Computed values

optB88-vdW predicts that Ca2SnTe3 in P-3m1, #164 has a m_h* (harmonic average over directions) of 0.288 m_0.
HSE predicts that GaS4W in C2/m, #12 has a m_h* (harmonic average over directions) of 0.345 m_0.
r²SCAN gives As4BeMgSn2 in I-4, #82 a m_h* (harmonic average over directions) of 0.178 m_0.
mBJ gives elpasolite-type AlF6NaRb2 (remark: doubtful) a m_h* (harmonic average over directions) of 6.668 m_0.